Computed values

AlN(10-10), with one F on each top Al and one H on each top N, after adsorbing 6.5 HF per nm², removal of one surface atom as NH3(g), 0.93 nm² cell by r2SCAN+rVV10 (remark: not checked against measurements; a rebuilt layer, which a real surface needn't reach; an upper bound) -> ΔE_removal at the most favorable site found, with any ligands drawn from the surface 1.47 eV